Simulation summary

At the LDA+SOC level, tetragonal ZrVAg (#129) shows an average DOS within approximately ±0.2 eV of the Fermi level of 0.839 states/eV per atom.